DFT results

MACE-MPA-0 (machine-learned potential) gives the Vac_O (q = 0) defect (next to 1 Ge and 2 Si) in GeSiO4 [P21212] (24-atom cell, chemical potentials of the pure elements) a defect formation energy of 5.84 eV.
PBE+D3(BJ) gives the Pb_Bi (q = 0) defect (site 1 of 2) in kochkarite (PbBi4Te7) [P-3m1] (36-atom cell, chemical potentials of the pure elements) (remark: doubtful) a defect formation energy of 0.28 eV.
DFT (PBE) gives the Vac_N (q = 0) defect in InAlN2 [I-42d] (32-atom cell, chemical potentials of the pure elements) a defect formation energy of 2.86 eV.
LAK gives a neutral Pt-on-Li antisite in LiPtF6 [R-3] (32-atom cell, from the pure elements) (remark: doubtful: it includes the strain energy of another functional's geometry) a defect formation energy of 2.33 eV.
SevenNet-0 (machine-learned potential) predicts that the Vac_Al (q = 0) defect in Mo6PtAl [Pm-3] (32-atom cell, chemical potentials of the pure elements) has a defect formation energy of 3.15 eV.
DFT (PBE) predicts that the Vac_P (q = 0) defect (site 1 of 2) in In4P2AsSb [R3m] (32-atom cell, chemical potentials of the pure elements) has a defect formation energy of 1.58 eV.
DFT (PBE) gives the Vac_Ga (q = 0) defect (site 1 of 2) in LaBiGa2O6 [R3] (30-atom cell, chemical potentials of the pure elements) a defect formation energy of 6.41 eV.
DFT (r2SCAN) predicts that the Vac_O (q = 0) defect (next to 4 Mg and 2 Zn) in Mg5Zn2O7 [C2/m] (56-atom cell, chemical potentials of the pure elements) has a defect formation energy of 6.06 eV.
DFT (PBE) gives the N_i (q = 0) defect in InAl4 [I4/mmm] (25-atom supercell, In-rich conditions) a defect formation energy of -1.19 eV.
SevenNet-0 (machine-learned potential) gives a neutral V vacancy in Ta2VC3 [I4/mmm] (30-atom cell, from the pure elements) a defect formation energy of 3.52 eV.
DFT (r2SCAN) gives the Vac_O (q = 0) defect (site 4 of 4) in Mg5Cd2O7 [C2/m] (42-atom cell, chemical potentials of the pure elements) a defect formation energy of 4.65 eV.
PBE+D3(BJ) gives a neutral H interstitial in Si5C4Ge [Cm] (30-atom cell, from the pure elements) (remark: doubtful: it includes the strain energy of another functional's geometry) a defect formation energy of 0.50 eV.
DFT (LDA) gives a neutral F interstitial in CuPt-ordered GaAlAs2 [R3m] (28-atom cell, from the pure elements) (remark: doubtful: it includes the strain energy of another functional's geometry) a defect formation energy of -2.83 eV.
DFT (PBEsol) gives the Vac_Zn (q = 0) defect in L10 NiZn (32-atom supercell, Zn-rich conditions) a defect formation energy of 2.20 eV.
PET-OMat-S (machine-learned potential) predicts that the Mo_S (q = 0) defect in 2H-MoSSe [P63mc] (24-atom cell, chemical potentials of the pure elements) (remark: doubtful: it includes the strain energy of another functional's geometry) has a defect formation energy of 4.86 eV.
DFT (LDA) predicts that a neutral O vacancy in CoAl2O4 [Fd-3m] (28-atom cell, from the pure elements) (remark: doubtful) has a defect formation energy of 6.48 eV.